Simulation summary

At the r²SCAN+rVV10 shifted to the HSE06 gap level, K1 Rh1 Te2 (space group P-3m1) shows a refractive index at long wavelengths of 3.47, an electronic permittivity of 12.0, a refractive index at 589 nm of 4.33, a birefringence at long wavelengths of 0.820, a birefringence at 589 nm of 2.007 and an onset of direct absorption at 1 per μm of 1.55 eV.